PBE0-D3(BJ)//ωB97X-D3(BJ) run on gaseous Ni(OAc), name: (acetato)nickel (remark: not checked against measurements; a ground state's spin is unsure) finished: adiabatic electron affinity = 0.84 eV, E(neutral) − E(anion) at the anion's equilibrium geometry = 1.33 eV